According to r2SCAN, TlYMo2O8 [P-3m1] has a mean Bader basin volume (Tl) of 29.4 Å³, a mean Bader basin volume (Y) of 12.7 Å³, a mean Bader basin volume (Mo) of 11.5 Å³ and a mean Bader basin volume (O) of 19.4 Å³.
According to r2SCAN, La2ZnGa3 [Fmmm] has a mean Bader basin volume (La) of 24.4 Å³, a mean Bader basin volume (Zn) of 21.4 Å³ and a mean Bader basin volume (Ga) of 24.5 Å³.
According to r2SCAN, LaFeIrGe2 [I-4m2] has a mean Bader basin volume (La) of 21.1 Å³, a mean Bader basin volume (Fe) of 13.0 Å³, a mean Bader basin volume (Ir) of 22.4 Å³ and a mean Bader basin volume (Ge) of 18.3 Å³.
According to r2SCAN+rVV10, Br10C12O [P-1, No. 2] has a mean Bader basin volume (C) of 9.3 Å³, a mean Bader basin volume (O) of 12.9 Å³ and a mean Bader basin volume (Br) of 33.4 Å³.
At the r2SCAN+rVV10 level, Cl6RbSnTl [P-31c, No. 163] shows a mean Bader basin volume (Rb) of 29.8 Å³, a mean Bader basin volume (Tl) of 33.5 Å³, a mean Bader basin volume (Sn) of 12.5 Å³ and a mean Bader basin volume (Cl) of 33.2 Å³.
At the r2SCAN level, As2BPd8 [C2/m, No. 12] shows a mean Bader basin volume (Pd) of 15.3 Å³, a mean Bader basin volume (B) of 7.6 Å³ and a mean Bader basin volume (As) of 14.3 Å³.
At the r2SCAN level, O6PoSr2Zn [C2/m, No. 12] shows a mean Bader basin volume (Sr) of 16.4 Å³, a mean Bader basin volume (Zn) of 8.4 Å³, a mean Bader basin volume (Po) of 11.4 Å³ and a mean Bader basin volume (O) of 13.6 Å³.
At the r2SCAN level, CmAg5 [F-43m, No. 216] shows a mean Bader basin volume (Cm) of 21.1 Å³ and a mean Bader basin volume (Ag) of 19.6 Å³.
At the r2SCAN level, Ge2InLiYb2 [Pnma, No. 62] shows a mean Bader basin volume (Li) of 3.7 Å³, a mean Bader basin volume (Yb) of 18.0 Å³, a mean Bader basin volume (In) of 24.9 Å³ and a mean Bader basin volume (Ge) of 32.4 Å³.
According to r2SCAN, As3Be3Ho [R-3, No. 148] has a mean Bader basin volume (Ho) of 15.8 Å³, a mean Bader basin volume (Be) of 2.7 Å³ and a mean Bader basin volume (As) of 33.4 Å³.
According to r2SCAN+rVV10, PdNTe [P21/c] has a mean Bader basin volume (Pd) of 17.1 Å³, a mean Bader basin volume (N) of 18.8 Å³ and a mean Bader basin volume (Te) of 30.8 Å³.
According to r2SCAN, Ba2Au3Ge [Pmm2] has a mean Bader basin volume (Ba) of 26.7 Å³, a mean Bader basin volume (Au) of 30.1 Å³ and a mean Bader basin volume (Ge) of 25.6 Å³.